{"compound": "ZrGa2", "space_group": "Cmmm", "method": "phonons alone in PBEsol, at 300 K", "electron MFP at 300 K [nm]": 9.7}